DFT results

Calculations on a sheet of HfSnS4 in C2/m (2 layers) with PBE+D3(BJ) yield a cleavage energy of 0.4 J/m².

With PBEsol, we obtain for LaScCo2Te2 in P-4m2, #115 (remark: doubtful: it includes the strain energy of another functional's geometry) an energy of mixing from ScCoTe and LaCoTe in the F-43m structure of 71.09 meV/atom.